{"compound": "amorphous InGaZnO4 quenched at 270 K/ps", "system": "O atom (bonded to 1 In, 1 Ga and 1 Zn; 2.98 Å from the defect) at an O vacancy (charge +2; the missing O was bonded to 2 In and 1 Ga; nearest metals Ga at 1.9 Å, In at 2.4 Å, In at 2.6 Å, Ga at 3.5 Å and Ga at 3.5 Å)", "method": "HSE06 on r2SCAN geometries", "remark": "such values missed their lab check; a learned potential made the glass", "electric quadrupole coupling constant C_Q of the O-17 nucleus [MHz]": 5.96}